Calculated properties

r2SCAN+rVV10 run on amorphous Al2O3 film surface carrying 7.2 fluorine atoms per nm², reaction Al* + 3 F* + 3 HCl(g) → Al vacancy + AlCl3(g) + 3 HF(g) at a top Al atom (originally bonded to 2 O and 2 F), 1.11 nm² cell (remark: this method missed its lab check on which materials etch; one patch of a glass that a learned potential made; the surface is metastable, as it has a lower form) finished: overall ΔE per removed atom = 3.99 eV